reaction Ir(CH2CHCHCH2)* + O* → Ir* + CH2CHCHCH2O* on Ir(211)
functional: harmonic transition-state theory on r2SCAN+rVV10//rev-vdW-DF2
remark: the same calculation in rev-vdW-DF2 missed its lab check on barriers; the saddle is only one stage's, and another may be higher; a much lower path may exist; DFT didn't follow the whole path
lg(kf/s⁻¹) at 200 °C, site-normalised, unit coverages: -19.5
lg(kf/s⁻¹) at 300 °C, site-normalised, unit coverages: -13.9
lg(kf/s⁻¹) at 400 °C, site-normalised, unit coverages: -10.0
log10 of the site-normalized backward rate constant in s⁻¹ at unit coverages, 300 °C: -5.7

InGaZnO4 (amorphous), Ga atom (bonded to 4 O; 3.34 Å from the defect) at an O vacancy holding one H (charge -1; as H on metal; the missing O was bonded to 1 In, 1 Ga and 2 Zn; nearest metals Ga at 2.0 Å, In at 2.1 Å, Zn at 2.3 Å, Zn at 2.4 Å and In at 3.6 Å)
functional: HSE06 on r2SCAN geometries
remark: such values missed their lab check; a learned potential made the glass; it may ionize in a larger cell; metals trap two of the electrons, and in HSE06 such forms are almost never as stable as charge +1
⁷¹Ga QCC (C_Q): -18.1 MHz

H-terminated Si(100)-(2×1), one H per surface dimer atom, reaction SiH4 → SiH3* + H* (opening one of the surface's Si-Si bonds), 1.18 nm² surface unit cell, gas-phase pressure of 10 Pa
functional: transition-state theory on optB88-vdW//r2SCAN+rVV10
remark: r2SCAN+rVV10 missed its lab check on sticking probabilities
log10 of the net rate per site in s⁻¹ at 150 °C, ignoring competing reactions: -21.8
log10 of the net rate per site in s⁻¹ at 250 °C, ignoring competing reactions: -17.1
log10 of the net rate per site in s⁻¹ at 350 °C, ignoring competing reactions: -13.9
log10 of the net rate per site in s⁻¹ at 450 °C, ignoring competing reactions: -11.6

MoS2 monolayer with an O adatom density of 5.7 nm⁻², periodic surface cell, 1.40 nm² in area
functional: r2SCAN+rVV10
remark: a rebuilt layer, which a real surface needn't reach
mean Bader charge on the unmodified surface, lifted Mo bonded to 5 added O: 1.33 e
mean Bader charge on the modified surface, lifted Mo bonded to 5 added O: 2.65 e

[Al(N(CH3)2)3F] adsorbed on a γ-TiAl(110) slab terminated by Al atoms
functional: RPBE//rev-vdW-DF2
remark: the same calculation in rev-vdW-DF2 missed its lab check
formation energy with Al(s), CH4(g), NH3(g), HF(g) and H2(g) as reference species: 4.12 eV

gas-phase reaction WCl4 + NH3 → WCl3(NH2) + HCl
functional: transition-state theory on ωB97M(2)//PBE0-D3(BJ)
remark: not checked against measurements; the barrier from the reactants' complex may be much higher
log10 of the pseudo-first-order rate constant in s⁻¹ at 100 Pa of co-reactant and 200 °C: -1.8
log10 of the pseudo-first-order rate constant in s⁻¹ at 100 Pa of co-reactant and 300 °C: -0.8
log10 of the pseudo-first-order rate constant in s⁻¹ at 100 Pa of co-reactant and 400 °C: -0.1

a-Si3N4 with 4.3 NH2/nm² and 4.3 NH/nm², Hf atom (in C6H18HfN3; bonded to 3 N, and to 2 N of the surface) of the adsorbed product of the step N-H* + Hf(NMe2)4 → N-Hf(NMe2)3* + HNMe2, areal coverage of 0.86 per square nanometer
functional: r2SCAN ΔSCF on r2SCAN+rVV10 geometries
remark: its lab check passed, but had no case like this; one small patch, and a learned potential made the glass; the surface is metastable, as it has a lower form; its calibration, in a metal, may not carry over; the product may have lower forms; less sure for a transition metal in a compound
BE(Hf 4f7/2) relative to E_vac of the surface prior to adsorption (single-line experimental calibration): 19.77 eV

gaseous SiH3(Me-amd), name: (N,N'-dimethylacetamidinato)silane
functional: ωB97M-V//ωB97X-D3(BJ)
remark: the ion is at best metastable
contribution of carbon 2p atomic orbitals to the molecular orbital holding the excess electron in the relaxed anion: 42 %
contribution of nitrogen 2p atomic orbitals to the molecular orbital holding the excess electron in the relaxed anion: 26 %
contribution of hydrogen 1s atomic orbitals to the molecular orbital holding the excess electron in the relaxed anion: 14 %
contribution of carbon 2s atomic orbitals to the molecular orbital holding the excess electron in the relaxed anion: 6 %
portion of the geometry-optimised anion's extra-electron orbital falling outside the shells occupied in the free atoms: 11 %
√⟨r²⟩ of the excess-electron orbital at the anion's equilibrium structure: 2.1 angstrom

amorphous phase of In-Ga-Zn-O with 1:1:2 cation stoichiometry, O atom (bonded to 2 Ga and 1 Zn; 3.84 Å from the defect) at interstitial H (charge -1; as H on metal; nearest metals Zn at 1.7 Å, Zn at 1.9 Å, In at 2.2 Å, Zn at 2.7 Å and Ga at 3.5 Å)
functional: r²SCAN
remark: not checked against measurements; a learned potential made the glass; usually not the lowest form at this charge; without the cell's charged background, about 0.2 eV higher per unit of positive charge; with the core hole its sign may differ
initial-state contribution to the O 1s binding energy shift from the average over O atoms in the defect-free film: 0.06 eV
initial-state oxygen 1s core-electron binding energy minus that of the same atom without the defect: -0.01 eV

2H-WSe2 (space group P63/mmc), Sn on W's site
functional: r2SCAN+rVV10
remark: this charge state isn't settled
Q_Bader(Sn), q = 0: 1.33 e

interstitial molecular H2 in amorphous In-Ga-Zn-O with In:Ga:Zn of 4:1:1, mean over sites next to voids
functional: r2SCAN + transition-state theory
remark: a learned potential made the glass; not checked against measurements
lg of the lowest-barrier H2 hop rate in s⁻¹ at 100 °C and charge 0: -1.5
lg of the lowest-barrier H2 hop rate in s⁻¹ at 250 °C and charge 0: 2.4
lg of the lowest-barrier H2 hop rate in s⁻¹ at 400 °C and charge 0: 4.6

hydroxylated monoclinic HfO2 (-111) facet with 2.3 terminal OH and 2.3 μ-OH groups per nm², surface Hf atom (bonded to 6 O, and to O of the adsorbate; 1.8 Å below the adsorbate-free surface's top heavy atom; one of 2 alike) beside reacted EtCOOH (split into C3H5O2 (on Hf) and H (on O)), areal coverage of 0.76 per square nanometer
functional: r2SCAN+rVV10
remark: other products may be lower
smallest bond length d(Hf–O): 2.07 angstrom
maximum Hf–O bond length: 2.26 angstrom
Hf–O bond length to the adsorbate: 2.20 angstrom

aqueous conversion of [Ca(HO2)(OH)(H2O)5] (distorted pentagonal bipyramidal, singlet, ligand bound by 1 OH, protonated at coordinated O) to [Ca(HO2)(OH)(H2O)6] (square antiprismatic, singlet, ligand bound by 1 O, protonated at O), balanced by liquid water; ligand, in any protonation state: peroxide
functional: PBE0-D3(BJ)/SMD//B3LYP-D4 with no outer waters
remark: not checked against measurements
change in standard Gibbs free energy at 25 °C: 15.9 kJ mol⁻¹

the first transition state in the aqueous cleavage of the Si-N bond of SiCl(OH)2-NHSiH3 (a cluster model of nitride with leftover Cl) by HF with H3O⁺, 3 further explicit waters, etchant at 1 mol/L, its parts already together, associative path; at this point: Si-F forms
functional: ωB97M-V/SMD//B3LYP-D4
Wiberg bond index of the Si–N bond to the leaving group: 0.54
partial charge on the central Si from IAO population analysis: 1.73 e
IAO partial charge of the leaving nitrogen atom: -0.94 e
Wiberg bond index of the forming Si–F bond: 0.13

W (110), bare, reaction [C5H14NSi]* + SiH2I2 → I* + [C5H14NSi]SiH2I* at a full inhibitor layer of (dimethylamino)trimethylsilane (bound by SiMe3(NMe2) → SiC5H14N* + ½ H2; 2.0 per nm²), 1.48 nm² of surface per supercell
functional: r2SCAN+rVV10
transition-state Si–N distance (reacting atoms): 2.19 angstrom
transition-state Si–I distance (reacting atoms): 2.84 angstrom
transition-state I–W distance (reacting atoms): 3.12 angstrom

zircon (ZrSiO4), F–H complex (F(O)–H(i)), charge -1, C1 symmetry, local vibrational mode: the 2nd highest of 4, a bend or wag of H across its bond to Si
functional: r²SCAN
mode kinetic energy fraction on the defect H: 0.95
mode kinetic energy fraction on the defect F: 0.02
fractional contribution to the mode kinetic energy from an O atom in the neighbourhood of the defect: 0.02
angle between the c axis and the displacement of the defect H atom: 52 degrees

Mo (110), bare, reaction HfCl4 → HfCl4* (between the inhibitors) at a full inhibitor layer of trimethoxy(propyl)silane (bound by Si(nPr)(OMe)3 → SiC5H13O2* + CH2O* + ½ H2; 2.0 per nm²), 1.54 nm² surface unit cell, gas-phase pressure of 10 Pa
functional: transition-state theory on r2SCAN+rVV10
remark: not checked against measurements; from a constrained structure, not a true saddle; the inhibitors move aside, over an unknown barrier; the top may be a constrained point on the way into the layer; with estimated vibrations
log10 of the net rate per site in s⁻¹ at 150 °C, ignoring competing reactions: -1.5
log10 of the net rate per site in s⁻¹ at 250 °C, ignoring competing reactions: -1.3
log10 of the net rate per site in s⁻¹ at 350 °C, ignoring competing reactions: -1.2

monoclinic HfO2(010) between TiN(001) electrodes with 7.5 more O per nm², N atom (bonded to 5 Ti at 2.08 to 2.13 Å; 2.4 Å into the electrode from the electrode's outer plane) in a stack
functional: r²SCAN
remark: one small model of the interface
Bader charge on N in the ground state: -1.70 e

α-cristobalite SiO2(101) with 4.9 single silanols per nm², reaction O-Ru(EtCp)* + H2O + H2O → O-Ru(OH)* + EtCpH + H2O (co-reactant's ligand exchange; following O-H* + Ru(EtCp)(dmpd) → O-Ru(EtCp)* + Hdmpd; the grafted Ru is bonded to one O and one OH of the surface; dmpd = 2,4-dimethylpentadienyl), 1.63 nm² cell
functional: RPBE//r2SCAN+rVV10
remark: r2SCAN+rVV10 missed its lab check on barriers; a lower path may exist; a spin crossing wasn't calculated
activation energy from the adsorbed state: 1.26 eV
TS energy vs. separated reactants: 0.43 eV

2H-WS2 (P63/mmc) substitutionally doped with phosphorus to 3.7×10²⁰ cm⁻³ (1% of the sulfur sites), layered bulk, neutral dopants in a periodic supercell, undoped r2SCAN+rVV10 lattice parameters, without SOC
functional: LAK on r2SCAN+rVV10 geometries
remark: not checked against measurements
ratio of free-hole concentration to dopant concentration: 1

one Na atom on free-standing monolayer 1H-WSe2 with O in place of one Se of the upper face, at the transition state for passing through
functional: r2SCAN+rVV10
Δz from the sheet mid-plane (positive upward): -0.92 angstrom
QB(Na): 0.79 e
Hirshfeld atomic spin moment, Na: 0.01 μ_B
total magnetization: 1 μ_B
minimum Na–O separation: 2.23 angstrom
minimum Na–Se separation: 2.42 angstrom

GaN, Li substitutional on Ga (Li(Ga)), spin-polarized, total moment 1 μB at charge state -1 and 0 μB at charge state -2
functional: HSE06 + one-dimensional multiphonon theory
remark: the carrier changes its orbital on the way; from an extrapolated curve; other routes probably dominate; such values missed their lab check badly, and real capture can be far faster
direct multiphonon-emission cross section for valence-band hole capture at 300 K, q = -2: 3e-17 cm²
direct multiphonon-emission cross section for valence-band hole capture at 150 K, q = -2: 4e-17 cm²
direct multiphonon-emission cross section for valence-band hole capture at 450 K, q = -2: 3.3e-17 cm²
hole trapping coefficient at 300 K via direct multiphonon emission, trap charge state -2 prior to capture: 3.1e-10 cm³/s
Ea of the hole-capture cross-section σp(T) around 300 K (initial charge state q = -2): 0.00 eV

gas-phase ion-pair formation e⁻ + BHMeCl → BHMe⁺ + Cl⁻ + e⁻
functional: r2SCAN-D4//ωB97X-D3(BJ)
remark: not checked against measurements
0 K thermochemical threshold energy: 8.80 eV

amorphous Al2O3 film surface with an areal OH density of 7.2/nm², reaction O-H* + Ru(dmbd)(CO)3 → O-Ru(CO)3(dmbd·H)* (Ru(dmbd)(CO)3 = tricarbonyl(2,3-dimethylbutadiene)ruthenium), 1.11 nm² of surface per supercell
functional: ωB97M-V//r2SCAN+rVV10
remark: r2SCAN+rVV10 missed its lab check on barriers; a lower path may exist; one patch of a glass that a learned potential made; the slab has a lower form
activation barrier from the adsorbed state: 1.49 eV
apparent activation energy relative to the separated reactants: 0.48 eV

zinc-blende SiGe, Tc substitutional on Si (Tc(Si)), atomically ordered alloy, net magnetization 2 μB/cell (q = +1), 1 μB/cell (q = 0)
functional: HSE06
(0/+1) donor level above the valence band: 0.03 eV
(0/+1) donor level below the conduction band: 1.06 eV

bare (101)-oriented anatase TiO2 substrate, ordered monolayer of the carboxylic acid C13H10O2 (R-COOH → RCOO* + H*, R = biphenyl-4-yl, H* on a surface anion), 5.17 molecules per square nanometre, with 2 in the computational cell
functional: rev-vdW-DF2
remark: protons moved, so the layer isn't quite the equation's product
average number of molecule–surface bonds: 1 per molecule
mean bonding distance between oxygen in the molecule and titanium in the surface: 2.09 angstrom

gas-phase dissociative ionization e⁻ + WEtCl5 → WCl5⁺ + C2H5 + 2 e⁻
functional: PBE0-D3(BJ)//ωB97X-D3(BJ)
remark: not checked against measurements
0 K thermochemical threshold energy: 9.45 eV

pair of neutral V and Fe atoms in vacuum, putative electronic ground state
functional: scalar-relativistic r2SCAN
gap from the lowest to the next electron configuration found with the atoms 1.4 Å apart: 0.73 eV
gap from the lowest to the next electron configuration found with the atoms 1.6 Å apart: 0.67 eV

ring-opening step cyclo[C(CHC)CCHCHCCH(O)]* -> CCHCHCC(CHC)CHO* on the Ru(10-15) surface
functional: optB88-vdW//rev-vdW-DF2
remark: the same calculation in rev-vdW-DF2 missed its lab check
activation energy (Ea) relative to the adsorbed reactant state: 1.09 eV

CH3O adlayer on the Si-terminated NiSi2 (111) facet, slab area 1.15 × 10⁻¹⁴ cm² per cell
functional: optB88-vdW//rev-vdW-DF2
remark: not checked against measurements
average formation energy ΔE_form per adsorbed species at 0.9 adsorbates/nm², with gaseous CH4, H2O and H2 as references: -0.26 eV
average formation energy ΔE_form per adsorbed species at 2.6 adsorbates/nm², with gaseous CH4, H2O and H2 as references: -0.25 eV
average formation energy ΔE_form per adsorbed species at 4.3 adsorbates/nm², with gaseous CH4, H2O and H2 as references: -0.22 eV
average formation energy ΔE_form per adsorbed species at 6.1 adsorbates/nm², with gaseous CH4, H2O and H2 as references: -0.17 eV
average formation energy ΔE_form per adsorbed species at 6.9 adsorbates/nm², with gaseous CH4, H2O and H2 as references: -0.14 eV
average formation energy ΔE_form per adsorbed species at 7.8 adsorbates/nm², with gaseous CH4, H2O and H2 as references: -0.11 eV

AlN (space group P63mc), ordered alloy with Ge substituting for 1 of 8 Al atoms, B4 parent lattice, cell formula Al7GeN8, cell symmetry P3m1, total charge 0, shear plane (10-10), shear direction [-12-10], all other stresses zero
functional: r²SCAN
remark: not checked against measurements; run without spin, though a magnetic state lies lower at the highest stress; earlier instabilities weren't tested
τ_ideal (true shear stress, first peak): 17.9 GPa
γ_eng at τ_peak: 24.5 %
relative change in theoretical shear strength compared with the undoped material: -10.0 %

AuCd3 (space group P63cm), r2SCAN-optimized geometry
functional: LAK + Boltzmann transport with a constant mean free path
remark: the same calculation in r2SCAN missed its lab check
nH(295 K) from the magnitude of the mean Hall coefficient: 4.86 ×10²² cm⁻³
Hall mobility μH at 295 K per nanometer of mean free path: 0.808 cm²/Vs